Simulation summary

crystal  symmetry  method  result
MnCr₂V₂  Cmcm, orthorhombic  DFT (r2SCAN)  mean V Bader volume 11.5 Å³; mean Cr Bader volume 13.5 Å³; mean Mn Bader volume 14.6 Å³
Ca3Au3Al  C2/m  DFT (r2SCAN)  mean Ca Bader volume 14.9 Å³; mean Au Bader volume 37.2 Å³; mean Al Bader volume 12.0 Å³